La2W2O9 (space group P-1), Rh substituting for W (6-fold site), 1 in 4 by HSE → substitution energy 8.54 eV
trigonal Zr5TiN6 (space group P-3m1), substitutional hafnium on the titanium site, 1 in 4 by BEEF-vdW (remark: doubtful: it includes the strain energy of another functional's geometry) → substitution energy -0.33 eV